Formula; System; Functional; Remark; Result
gas-phase reaction W(NMe2)6 + H2O → W(NMe2)5(OH) + HNMe2; -; PBE0-D3(BJ); "not checked against measurements; the barrier from the reactants' complex may be much higher"; "enthalpy of activation, ΔH‡, at T = 298 K for a single step, with separated reactants as the zero of enthalpy 195.2 kJ/mol; ΔS‡ (298 K, 1 bar), one step, relative to separated reactants -164 J/(mol K)"
solid W(C6H5O)6 (C6H5O has SMILES [O-]c1ccccc1); molecular crystal, space group P21/c, 4 formula units per primitive cell; r2SCAN-D4//rev-vdW-DF2; the same calculation in rev-vdW-DF2 missed its lab check on differences between like compounds; "energy of sublimation in the static-lattice approximation 198.2 kJ/mol; ΔH_sub(298 K) estimated as ΔE_static − 2RT 193.3 kJ/mol; ΔE_disp (D4 part of the static sublimation energy) 137.5 kJ/mol"